surface reaction Ni(C2H5)Cl* + H* ⟶ NiCl* + C2H6* on the Al/Ni-terminated NiAl(110) slab by RPBE//rev-vdW-DF2 (remark: this method puts whole depositions too far uphill) → reaction energy (each species adsorbed separately) -0.57 eV
reaction Rh(CO)* → Rh* + CO* on Rh(111) precovered with 9.9 AlCl per nm², in-plane cell area 1.01 nm² by r²SCAN+rVV10//rev-vdW-DF2 (remark: this method puts whole depositions too far uphill; the surface itself rearranges; the layer rearranges into a higher form than its reference, and a lower one may exist; an adsorbed state may be short-lived; the slab's lower magnetic state isn't used) → reaction energy (each species adsorbed separately) 0.24 eV
amorphous SiO2 surface bearing 4.1 OH groups per nm², reaction O-[C3H9Si]* + Mo(NMe2)4 → O-Mo(NMe2)3* + [C3H9Si]NMe2 (Mo(NMe2)4 = tetrakis(dimethylamido)molybdenum) at a full inhibitor layer of (dimethylamino)trimethylsilane (bound by SiMe3(NMe2) + H* → SiC3H9* + C2H7N; 2.8 per nm²), A = 1.45 nm² per cell by rev-vdW-DF2//r²SCAN+rVV10 (remark: not checked against measurements; its electronic state is in doubt; one patch of a glass that a learned potential made; the slab has a lower form) → reaction energy (from the separated reactants to the adsorbed products) 1.52 eV
surface step NH3* + O* → NH2* + OH* on the (10-11) face of ruthenium by optB88-vdW//rev-vdW-DF2 (remark: not checked against measurements) → reaction energy (each species adsorbed separately) 0.14 eV